DFT results

- In2S3 (P3112): DFT-r2SCAN density 4.67 g/cm³, energy above competing phases 34 meV/atom, cohesive energy 3.47 eV/atom [expt.: In2S3 (I41/amd): cohesive energy = 3.45 eV per atom (heats of formation); In2S3 (β, I41/amd): density = 4.61 g/cm³]
- Al4La2Sr6O15 (#36): DFT-r2SCAN formation energy -3.29 eV/atom